one Au atom on free-standing monolayer 1T-ZrS2 with one S vacancy in the upper face, where it lands from below by r2SCAN+rVV10 => QB(Au) -0.47 e, nearest-neighbor Au–S distance 2.45 Å, nearest-neighbor Au–Zr distance 2.69 Å
Al(C2H5)/CoAl(110) with mixed Al/Co termination by optB88-vdW//rev-vdW-DF2 (remark: the same calculation in rev-vdW-DF2 missed its lab check) => E_f [reference phases: Al(s), CH4(g), H2(g)] -0.28 eV
gaseous TiCl2I, name: dichloroiodotitanium by r2SCAN-D4//ωB97X-D3(BJ) (remark: not checked against measurements) => adiabatic ionization energy 8.41 eV, AEA 2.05 eV
InGaZnO4 with an amorphous structure, O atom (neighbours Ga at 1.80 Å (which has 4 O), Zn at 1.92 Å (4 O), Zn at 1.98 Å (5 O)), quenched sample no. 8, free of defects, convolved with a 1 eV broadening function, energies calibrated on the observed peak of ZnO by r2SCAN with a full core hole (remark: not checked against measurements; a learned potential made the glass) => absolute height of the 1st of 2 peaks in the oxygen K-edge absorption spectrum 0.84 Mb, O K-edge absorption cross section at the 2nd of 2 peaks 0.57 Mb